Calculated properties

CuNbO3 (R3c, No. 161), (10-11)-oriented surface by r2SCAN+U → surface formation energy 0.9 J/m²
Ta2CuGa3 (P6_3/mmc, No. 194), (21-30)-oriented surface by r2SCAN meta-GGA → surface formation energy 1.8 J/m²